Calculated properties

## trigonal Ba₉Sb₃N₂ [P-3m1]
r²SCAN+rVV10 results
net spin magnetic moment including spin–orbit interaction: 1.00 μB per formula unit

## orthorhombic Rb₈As₂Te [Immm]
r²SCAN+rVV10 results
5s-projected electron count per Te site in the occupied bands: 1.8
occupied Te 5s band center relative to the valence band maximum: -10.50 eV
5p-projected electron count per Te site in the occupied bands: 5.3
occupied Te 5p band center relative to the valence band maximum: -2.21 eV

## rhombohedral sodium strontium silver antimonide Na₂SrAg₂Sb₂ [R-3m]
r²SCAN+rVV10 results
4d-projected electron count per Ag site in the occupied bands: 9.9
occupied Ag 4d band center relative to the valence band maximum: -5.18 eV
5s-projected electron count per Sb site in the occupied bands: 1.7
occupied Sb 5s band center relative to the valence band maximum: -9.68 eV
5p-projected electron count per Sb site in the occupied bands: 4.6
occupied Sb 5p band center relative to the valence band maximum: -2.52 eV

## rhombohedral potassium dysprosium plutonium sulfide K₄Dy₃PuS₈ [R-3m]
r²SCAN+rVV10 shifted to the HSE06 gap results
n(E ⊥ c) at 589 nm: 2.27
n (E ∥ c, λ = 589 nm): 2.09

## monoclinic mercury molybdenum oxide Hg₂Mo₂O₇ [P2/c]
DFT (r2SCAN) results
conduction-band density-of-states effective mass: 4.0 m₀
effective density of states in the conduction band at room temperature: 2e+20 cm^-3
E_CB2 − E_CB1: 0.00 eV
hole effective mass m_p*: 2.6 m₀
m*_DOS,h: 3.3 m₀
effective DOS N_v (T = 300 K): 1.5e+20 cm^-3

## monoclinic Tl₄GeCl₆ [Cc]
r²SCAN+rVV10 results
average Bader charge of Tl: 0.74 e
average Bader charge of Ge: 1.12 e
average Bader charge of Cl: -0.68 e

## rhombohedral strontium copper gold silicide Sr₂CuAu₆Si [R-3m]
DFT (r2SCAN) results
density of states at the Fermi level with spin-orbit coupling: 0.37 per eV per atom

## orthorhombic intermetallic Zr₄AuZn₃ [Pmm2]
DFT (r2SCAN) results
density of states at the Fermi level with spin-orbit coupling: 0.85 per eV per atom

## Ba2CaMg3F12 [R-3m]
DFT (r2SCAN) results
d_NN(Mg–F): 1.94 Å
d_NN(Ca–F): 2.43 Å
d_NN(Ba–F): 2.53 Å

## orthorhombic intermetallic LuOs₂Al₁₀ [Cmcm]
DFT (r2SCAN) results
ε_2^inter(3 eV): 23
ε_2^inter(5 eV): 11

## orthorhombic intermetallic SrAu₂Al₅ [Immm]
DFT (r2SCAN) results
average Bader charge of Sr: 1.39 e
average Bader charge of Au: -3.48 e
average Bader charge of Al: 1.11 e

## tetragonal calcium ruthenium rhodium silicide Ca₂RuRhSi₂ [P-4m2]
DFT (r2SCAN) results
4d-projected electron count per Ru site in the occupied bands: 7.7
centre of gravity of the occupied Ru 4d states with respect to the Fermi energy: -2.70 eV
4d-projected electron count per Rh site in the occupied bands: 8.5
centre of gravity of the occupied Rh 4d states with respect to the Fermi energy: -3.31 eV
3p-projected electron count per Si site in the occupied bands: 3.2
centre of gravity of the occupied Si 3p states with respect to the Fermi energy: -3.28 eV

## tetragonal intermetallic Sr₂In₃Ga₄Al [P-4m2]
DFT (r2SCAN) results
4p-projected electron count per Ga site in the occupied bands: 2.4
centre of gravity of the occupied Ga 4p states with respect to the Fermi energy: -3.14 eV
3p-projected electron count per Al site in the occupied bands: 2.0
centre of gravity of the occupied Al 3p states with respect to the Fermi energy: -3.58 eV

## hexagonal cesium silver gold telluride Cs₂AgAuTe₂ [P-6m2]
r²SCAN+rVV10 results
d_NN(Ag–Te): 2.75 Å
d_NN(Au–Te): 2.75 Å
d_NN(Cs–Te): 3.89 Å

## orthorhombic intermetallic Sc₁₂Co₅Al [Immm]
DFT (r2SCAN) results
nearest-neighbour spacing d(Co–Co): 2.18 Å
d_NN(Sc–Co): 2.49 Å
d_NN(Sc–Al): 3.02 Å

## CsGaMo2O8 [P-3m1]
DFT (r2SCAN) results
absolute value of eQV_zz/h at the gallium nucleus: 0.979 MHz
highest NQR transition frequency for Ga: 0.489 MHz
V_zz(Mo): 2.81 ×10²¹ V/m²
η_Q(Mo): 0.00
absolute value of eQV_zz/h at the molybdenum nucleus: 1.50 MHz
highest NQR transition frequency for Mo: 0.449 MHz

## RbSr2SbO5 [Immm]
DFT (r2SCAN) results
conduction-band density-of-states effective mass: 0.45 m₀
effective density of states in the conduction band at room temperature: 7.5e+18 cm^-3
E_CB2 − E_CB1: 2.30 eV
hole effective mass m_p*: 3.6 m₀
m*_DOS,h: 8.6 m₀
effective DOS N_v (T = 300 K): 6.3e+20 cm^-3

## orthorhombic intermetallic Fe₂PtCu [Cmmm]
DFT (r2SCAN) results
formation energy: -0.13 eV atom⁻¹

## cubic lithium sulphide
r²SCAN shifted to the HSE06 gap results
photon energy at which the direct absorption coefficient reaches 10 μm⁻¹: 5.71 eV
direct absorption coefficient at 589 nm: 0.00 per μm
ideal PCE at 0.5 μm absorber thickness (direct transitions only): 0.0 %

## tetragonal calcium nickel palladium germanide Ca₂NiPd₃Ge₄ [P-4m2]
DFT (r2SCAN) results
formation energy: -0.63 eV atom⁻¹

## monoclinic MnFe₃(PO₄)₄ [Pc]
r²SCAN+U results
3d-projected electron count per Mn site in the occupied bands: 4.9
occupied Mn 3d band center relative to the valence band maximum: -3.24 eV
3d-projected electron count per Fe site in the occupied bands: 5.6
occupied Fe 3d band center relative to the valence band maximum: -5.91 eV
3p-projected electron count per P site in the occupied bands: 1.0
occupied P 3p band center relative to the valence band maximum: -5.34 eV

## InRuSbO6 [P42nm]
DFT (r2SCAN) results
elastic constant C11: 264 GPa
elastic constant C12: 186 GPa
elastic constant C13: 157 GPa
elastic constant C33: 446 GPa
elastic constant C44: 99.1 GPa
elastic constant C66: 200 GPa

## tetragonal intermetallic NbCo₅Al₄ [P4/mmm]
DFT (r2SCAN) results
density of states at the Fermi energy: 0.34 per eV per atom

## rhombohedral Ba₈BiSb₃Br₄ [R-3m]
r²SCAN+rVV10 results
5s-projected electron count per Sb site in the occupied bands: 1.8
occupied Sb 5s band center relative to the valence band maximum: -7.37 eV
5p-projected electron count per Sb site in the occupied bands: 5.0
occupied Sb 5p band center relative to the valence band maximum: -0.55 eV
4p-projected electron count per Br site in the occupied bands: 5.8
occupied Br 4p band center relative to the valence band maximum: -4.40 eV

## K2Na2Sm4Nb2O13 [C2/c]
DFT (r2SCAN) results
remark: 4f levels left out
ΔE_hull: 0.0 meV per atom
density ρ: 5.40 g/cm³

## monoclinic sodium platinum chloride NaPtCl₅ [C2/c]
r²SCAN+rVV10 results
d_NN(Pt–Cl): 2.33 Å
d_NN(Na–Cl): 2.77 Å

## orthorhombic intermetallic ScIrGa₄ [Cmcm]
DFT (r2SCAN) results
ρλ along the worst axis: 27.1 ×10⁻¹⁶ Ω m²

## triclinic potassium orthogermanate (K₄GeO₄) [P-1]
DFT (r2SCAN) results
m_e* at 20° from [1−10]: 0.46 m₀
effective electron mass at 17° to the ab-plane normal: 0.47 m₀
m_e* at 13° from [110]: 0.48 m₀

## trigonal europium zinc niobium oxide Eu₃ZnNb₂O₉ [P-3m1]
DFT (r2SCAN) results
m_n* parallel to the (001) plane: 0.74 m₀
effective electron mass in the c direction: 0.89 m₀

## tetragonal tin fluoride SnF₃ [P4₂/mcm]
DFT (r2SCAN) results
r2SCAN-calculated gap in the absence of spin-orbit effects: 3.33 eV

## trigonal sodium silver plutonium iodide NaAgPuI₆ [P312]
hybrid DFT (HSE06) results
computed smallest valence-to-conduction band separation at the same k-point: 0.85 eV

## Ba2MgPtAu [P4/nmm]
DFT (r2SCAN) results
ε_2^inter(3 eV): 5.7
ε_2^inter(5 eV): 4.5